We ran r2SCAN on tetragonal Pd₂₃Pt₆Sb (space group I4/mmm, tetragonal) and found that its bandgap calculated with spin–orbit coupling (SOC) is 0.00 eV.

We ran r2SCAN+rVV10 on rock-salt EuTe and found that its bandgap calculated with spin–orbit coupling (SOC) is 0.00 eV. Measurements on it find an optical gap of 2.0 eV (4f-5d edge, optical spectroscopy).